Calculated properties

- amorphous InGaZnO4 (cooled at 270 K/ps), O atom (bonded to 1 In and 2 Ga at 1.85 to 2.08 Å), defect-free, quenched sample 8: LAK on r²SCAN geometries (remark: such values missed their lab check; a learned potential made the glass) ¹⁷O quadrupole coupling constant (C_Q) 5.05 MHz